Formula & Case & Method & Remark & Result \\
\hline
intermediate in the aqueous cleavage of the Si-Si bond of SiH2(SiH3)-SiH3 (a cluster model of silicon) by HF & 6 further explicit waters, etchant at 1 mol/L, associative path; at this point: adduct & ωB97M-V/SMD//B3LYP-D4 & - & Si-Si Wiberg bond order (bond to the leaving group) 0.82; intrinsic atomic orbital charge on the central Si 0.52 e; intrinsic atomic orbital charge on the leaving Si 0.20 e; Si-F Wiberg bond order (new bond) 0.28 \\
Si–Si bond scission in SiH(SiH$_3$)(OH)-SiH$_3$ (Si cluster model) by aqueous F⁻ in the presence of NH$_4$⁺ & 3 further explicit waters, etchant at 1 mol/L, its parts already together, associative path & B3LYP-D4/C-PCM & this method missed its lab check & Gibbs energy rise at 25 °C (between the two points that set ωB97M-V's barrier) 83.4 kJ/mol \\
amorphous In2O3 & In atom (neighbours O at 2.08, 2.08, 2.12, 2.18 and 2.18 Å; nearest metal In at 3.24 Å; 2.55 Å from the defect) at interstitial H (charge +1; as a hydroxyl; nearest metals In at 2.5 Å, In at 2.6 Å, In at 2.7 Å, In at 2.8 Å and In at 3.0 Å) & HSE06 ΔSCF on r²SCAN geometries & not checked against measurements; a learned potential made the glass; without the cell's charged background, about 0.2 eV higher per unit of positive charge & core-level In 3d binding-energy shift (relative to its element's mean in the defect-free film) 0.33 eV \\
gaseous SiF3(NiPr2) & name: (diisopropylamino)trifluorosilane & G0W0@ωB97X-D3(BJ)//ωB97X-D3(BJ) & not checked against measurements & binding energy of occupied level 27 (counted from the highest, with levels of like energy grouped) 38.1 eV \\
pristine (001) facet of C54-type TiSi$_2$ & surface Ti atom (bonded to 8 Si, and to Br of the adsorbate; 0.1 Å above the adsorbate-free surface's top heavy atom; one of 2 alike) beside reacted Br2 (split into 2 × Br (on Ti)), coverage 0.64 per nm² & RPBE ΔSCF on r²SCAN+rVV10 geometries & its lab check passed, but had no case like this; the thin slab distorts; the surface is metastable, as it has a lower form; its calibration, in a metal, may not carry over; other products may be lower & core-level Ti 2p3/2 binding energy (from the Fermi level, calibrated to one measured line) 454.21 eV \\
fluorinated monoclinic HfO2(-111), with 18.3 F per nm² & band of the Hf-F stretch of F bonded to three Hf (mixed with the skeletal bend at Hf bonded to four F and three O; skeletal bend at Hf bonded to five F and three O; 3 modes per cell), 1.3 nm² cell & r²SCAN+rVV10 & - & mean length of the stretching bonds 2.209 Å; Cartesian force constant between the bond's two atoms (along the bond) 3.6 eV/Å² \\
a-InGaZnO (In:Ga:Zn = 2:3:1) & In atom (bonded to 6 O; 3.98 Å from the defect) at an O vacancy with one H 4.2 Å away (charge -1; as H on metal; the missing O was bonded to 2 In and 2 Ga; the metals nearest to the vacant site are In at 1.6 Å, Zn at 1.8 Å, Ga at 1.9 Å, Ga at 3.1 Å and Ga at 3.6 Å) & LAK on r²SCAN geometries & such values missed their lab check, which had only other elements; a learned potential made the glass; it may ionize in a larger cell; metals trap two of the electrons, and in HSE06 such forms are almost never as stable as charge +1 & quadrupole coupling C_Q of ¹¹⁵In -241 MHz \\
ordinary bond between two Si atoms near the SiO$_2$/Si(001) boundary in model 3 & 1.6 Å into the Si from interface 1, total charge 0, reaction: Si-Si + H2S → Si-SH + H-Si & HSE06 & one path at one site in one model; an end point may not be fully relaxed; more than one step, with one saddle converged; the products have a lower arrangement; not checked against measurements & reverse barrier 1.08 eV \\
amorphous ternary oxide containing gallium and zinc in a mole ratio of 2 to 1 & Zn atom (with a share of the trapped electrons; neighbours O at 1.98, 2.08 and 2.16 Å; H at 2.02 Å; nearest metal Ga at 2.60 Å; 1.64 Å from the defect) at an O vacancy with one H 2.0 Å away (charge -1; as H on metal; the missing O was bonded to 2 Ga and 2 Zn; the metals nearest to the vacant site are Ga at 1.5 Å, Zn at 1.6 Å, Ga at 2.0 Å, Zn at 2.7 Å and Zn at 2.8 Å) & r2SCAN & not checked against measurements; a learned potential made the glass; metals trap two of the electrons; without the cell's charged background, about 0.2 eV higher per unit of positive charge; with the core hole its sign may differ & initial-state Zn 1s binding-energy shift (relative to its element's mean in the defect-free film) 0.38 eV; initial-state Zn 1s binding-energy shift (relative to the same atom without the defect) 0.77 eV \\
amorphous ternary oxide containing indium and gallium in a mole ratio of 2 to 1 & O atom (neighbours In at 2.09 Å (which has 5 O), In at 2.12 Å (5 O), Ga at 2.16 Å (5 O), In at 2.21 Å (5 O); 2.86 Å from the defect) at interstitial H (charge -1; as H on metal; nearest metals In at 2.0 Å, In at 2.0 Å, Ga at 3.0 Å, Ga at 3.2 Å and In at 3.5 Å) & HSE06 on r²SCAN geometries & such values missed their lab check; a learned potential made the glass; usually not the lowest form at this charge; includes a lasting rearrangement of the glass & quadrupole coupling C_Q of ¹⁷O 2.16 MHz; field-gradient asymmetry η 0.18 \\
C at the N site near the GaN(0001) interface with Al$_2$O$_3$ on top & 1.5 Å into the GaN from interface 1, the Ga face, (0001), of GaN against Al2O3 & TASK & one site in one model; one charge is only metastable; the same calculation in HSE06 missed its lab check & transition level above valence band of GaN (+1/0) -0.90 eV \\
isolated Sb atom on TiN(111) capped with a complete layer of O on the lattice sites of the next N layer & - & transition-state theory on r²SCAN+rVV10 & this method missed its lab check on barriers; an idealized termination & rate per path of hopping in the easiest direction (25 °C) 1.2e+07 s⁻¹; rate per path of hopping in the easiest direction (100 °C) 1.4e+08 s⁻¹; rate per path of hopping in the easiest direction (250 °C) 2.1e+09 s⁻¹; rate per path of hopping in the easiest direction (400 °C) 9.9e+09 s⁻¹ \\